Computed values

Calculations on Sr2AlRhO6 (P63/mmc) with DFT-r2SCAN yield a width of the clear window above the lowest plasmon of 0.00 eV, a width of the hyperbolic range of photon energy of 0.00 eV, a chroma C* of 14, a lightness L* of 39, a redness a* of 12 and a yellowness b* of -8. Calculations on Ge3SiS8 (#82) with HSE06 with spin-orbit coupling where it matters, averaged at 300 K, over all directions yield a mean hole mass in HSE06 of 3.11 mₑ. With Boltzmann equation in PET-OMat, on a structure that the potential relaxed and DFT didn't, we obtain for MnAlAsO6 (#149) (temperature: 300) a mean lattice thermal conductivity at 300 K by the Boltzmann equation in a learned potential of 16.61 W/(m K), a lattice thermal conductivity in its best direction at 300 K by the Boltzmann equation in a learned potential of 18.24 W/(m K), a lattice thermal conductivity in its worst direction at 300 K by the Boltzmann equation in a learned potential of 13.34 W/(m K), a ratio of the best direction's lattice thermal conductivity to the worst's at 300 K by the Boltzmann equation in a learned potential of 1.37, a mean lattice thermal conductivity with one isotope of each element at 300 K by the Boltzmann equation in a learned potential of 16.62 W/(m K) and a mean width of the phonons, as a share of their frequency, at 300 K by the Boltzmann equation in a learned potential of 1.02 %. With DFT-r2SCAN, we obtain for a (01-14) slab of Li2Ti3Pd2AuIn3 (#156) (remark: may be polar) a surface energy of 1.49 J/m².